First-principles data

Compound, Space group, Method, Result
RbNaTcF6, "P-31c, #163", r²SCAN, mean Bader basin volume (Rb) 27.4 Å³; mean Bader basin volume (Na) 8.4 Å³; mean Bader basin volume (Tc) 10.5 Å³; mean Bader basin volume (F) 17.2 Å³
Lu2CH2, "P-3m1, #164", r²SCAN, mean Bader basin volume (Lu) 13.6 Å³; mean Bader basin volume (C) 17.9 Å³; mean Bader basin volume (H) 8.7 Å³
Y2RhB6, "Pbam, #55", r²SCAN, mean Bader basin volume (Y) 12.6 Å³; mean Bader basin volume (Rh) 15.2 Å³; mean Bader basin volume (B) 9.4 Å³
hexagonal rubidium antimonide, -, r2SCAN+rVV10, mean Bader basin volume (Rb) 35.8 Å³; mean Bader basin volume (Sb) 79.8 Å³
CuGa2Se4, "I-42m, #121", r²SCAN, mean Bader basin volume (Cu) 15.0 Å³; mean Bader basin volume (Ga) 14.4 Å³; mean Bader basin volume (Se) 29.9 Å³
Ba16Nb5N19, "P-1, #2", r²SCAN, mean Bader basin volume (Ba) 26.1 Å³; mean Bader basin volume (Nb) 12.4 Å³; mean Bader basin volume (N) 19.3 Å³
BaAu3Si, R3m, r²SCAN, mean Bader basin volume (Ba) 25.2 Å³; mean Bader basin volume (Au) 26.4 Å³; mean Bader basin volume (Si) 12.1 Å³
RbNa2Tl3Cl6, "C2/m, #12", r2SCAN+rVV10, mean Bader basin volume (Rb) 26.7 Å³; mean Bader basin volume (Na) 9.7 Å³; mean Bader basin volume (Tl) 32.1 Å³; mean Bader basin volume (Cl) 34.1 Å³